DFT results

(0001)-oriented β-Si3N4 with surface concentrations of 6.0 × 10¹⁴ NH2/cm² and 6.0 × 10¹⁴ NH/cm², surface N atom (bonded to H and Si, and to Si of the adsorbate; accepting an H bond from N, donating an H bond to N; level with the adsorbate-free surface's top heavy atom) beside the adsorbed product of the step N-H* + SiMe3Cl → N-SiMe3* + HCl, adsorbate coverage of 0.67 per nm²; HSE06 ΔSCF on r²SCAN+rVV10 geometries (remark: its lab check passed, but had no case like this; the product may have lower forms); N 1s binding energy (referenced to the vacuum level of the adsorbate-free surface, calibrated to one measured line): 401.06 eV; N 1s binding energy shift relative to the substrate peak: 0.62 eV